DFT results

r2SCAN predicts that a free-standing (110) slab, 1.21 nm thick, of cubic rhodium metal in Fm-3m, No. 225 (slab of 9 atomic layers, ordered N adlayer (9.8 atoms/nm²) on the top surface) (remark: magnetic here, unlike the bulk, perhaps spuriously; functionals differ widely on its moments) has a largest local magnetic moment on any atom of 0.79 Bohr magnetons, a minimum local magnetic moment (negative if antiparallel to the largest) of -0.26 Bohr magnetons and a net total of the atom-resolved magnetic moments (10-atom cell) of 0.65 Bohr magnetons.